First-principles data

1. HgTlInSnBr4 (Cm): r2SCAN meta-GGA ⟨d_NN⟩ (In site, 5-fold coordination) 3.229 angstrom